Computed values

* monoclinic (P21/c) ZrO2 with Mg on 3.12% of the cation sites and compensating vacancies on 1.56% of the O sites, clamped to the polar phase's (111) plane at +1% biaxial strain, in its own lowest orientation, one quasi-random Zr31MgO63 cell: HSE06 on r2SCAN+rVV10 geometries (remark: not checked against measurements; the monoclinic phase is strongly distorted) theoretical band gap (counting any defect levels) 5.00 eV
* formation of PH₂Cl and InCl(OH)₂(H₂O) from Cl₂ and In(OH)₂(PH₂)(H₂O) in aqueous solution, undissociated molecules at 1 mol/L in pure water, no explicit solvent: ωB97M-V/C-PCM//B3LYP-D4 (remark: checked against only a few measurements) ΔG of reaction (25 °C) -250.0 kJ/mol
* planar layered-hexagonal GaN, constrained flat, clamped to the wurtzite phase's (0001) plane at -1% biaxial strain: LDA (remark: not checked against measurements) ΔE relative to the wurtzite film 645.7 meV per formula unit
* amorphous SiO₂ surface at a coverage of 4.1 OH per nm², C atom (in a molecule with no bond to the surface; bonded to 3 H and Hf) of intact adsorbed Hf(MeCp)2Me(OMe), coverage 0.69 per nm²: HSE06 ΔSCF on r2SCAN+rVV10 geometries (remark: its lab check passed, but had no case like this; one small patch, and a learned potential made the glass; the surface is metastable, as it has a lower form) C 1s BE (vs. E_vac of the adsorbate-free surface, one-point calibration to experiment) 288.57 eV
* In-Ga-Zn oxide (amorphous, 10:1:1 metal atomic ratio), In atom (bonded to 5 O; 3.45 Å from the defect) at an O vacancy holding two H (charge 0; as two H on metals; the missing O was bonded to 3 In; nearest metals In at 1.7 Å, In at 2.3 Å, In at 2.3 Å, In at 3.1 Å and In at 3.6 Å): LAK on r2SCAN geometries (remark: such values missed their lab check, which had only other elements; a learned potential made the glass) ¹¹⁵In C_Q -251 MHz
* amorphous In-Ga-Zn oxide (In:Ga:Zn = 2:1:1), Zn atom (bonded to 4 O; 2.55 Å from the defect) at interstitial H (charge +1; as a hydroxyl; nearest metals Zn at 2.5 Å, In at 2.7 Å, In at 2.8 Å, In at 3.2 Å and In at 3.2 Å): LAK on r2SCAN geometries (remark: such values missed their lab check; a learned potential made the glass) ⁶⁷Zn quadrupole coupling C_Q (eQV_zz/h) 20.8 MHz
* CHC* → CH* + C* on Al/Co-terminated CoAl(110): optB88-vdW//rev-vdW-DF2 (remark: the same calculation in rev-vdW-DF2 missed its lab check) activation barrier relative to the adsorbed reactant 1.55 eV
* single B atom adsorbed on a suspended 2H-WSe₂ monolayer: r2SCAN+rVV10 (remark: the same atoms are lower as another defect; not checked against measurements) neutral formation energy referenced to α-B 4.17 eV